Calculated properties

Calculations on TlNbWO6 [No. 46] with r2SCAN with spin-orbit coupling yield a valence-band-edge spin splitting calculated with r²SCAN of 9 meV, a r2SCAN spin splitting at the conduction band minimum of 102 meV and a valley splitting Δv of the valence band edge at the r²SCAN level of 9 meV.

With r2SCAN, we obtain for MgRuGe [No. 129] a ⟨ε2^inter⟩ (λ = 800–2500 nm) of 15.9, a ⟨σ_abs⟩/V over the 700–1350 nm band for a small sphere in H₂O of 3.5 μm² per μm³ and a ⟨σ_abs⟩/V over the 400–700 nm band for a small sphere in H₂O of 16.8 μm² per μm³.

Calculations on La2O3 [No. 194] with r2SCAN yield a magnetization M of 0.00 μB/atom.

With r2SCAN, we obtain for NaPdH2 [No. 123] a ρ of 5.06 g/cm³, a cohesive energy of 2.77 eV/atom and a density of states at the Fermi level of 0.127 per eV per atom.

Calculations on ThTeSe [No. 62] with r2SCAN+rVV10 yield a calculated Kane energy parameter of the lowest vertical band-to-band transition of 0.00 eV.

Calculations on KSeCN [No. 2] with HSE06 yield a calculated VBM–CBM gap of 4.93 eV.

Calculations on SrTl3 [No. 221] with PBEsol yield an enthalpy of formation of -0.29 eV/atom.

Calculations on Ca4P2Se [No. 122] with r2SCAN yield a ρ of 2.96 g/cm³, an energy above the convex hull of competing phases of -10 meV per atom and a cohesive energy of 4.15 eV/atom.

With HSE06, we obtain for NaScS2 [R-3m] a magnetization M of 0.00 μB/atom.

With r2SCAN, we obtain for MoAl3B8 [No. 65] a magnetization M of 0.00 μB/atom.

Calculations on TiGeTe4 [No. 36] with r2SCAN+rVV10 yield a calculated VBM–CBM gap of 0.32 eV.

Calculations on Nb3N4 [No. 119] with r2SCAN yield a cell volume per atom of 10.9 Å³ per atom.

With r2SCAN+U, we obtain for LiNi2FeO6 [R3] a ρ of 5.08 g/cm³ and an energy above the convex hull of competing phases of 92 meV per atom.

With r2SCAN+D4, we obtain for CNBr [Pmmn] a calculated VBM–CBM gap of 5.41 eV.

Calculations on In2TiO5 [Pnma] with r2SCAN yield a magnetization M of 0.00 μB/atom.

Calculations on Li2PdH3 [No. 71] with PBEsol with the coupling to phonons yield a linear specific heat coefficient of 3.00 mJ/(mol K²).